When HgZn<sub>3</sub>S<sub>4</sub> (space group P-4m2) is calculated with HSE06@PBE, the calculated direct band gap is 2.264 eV.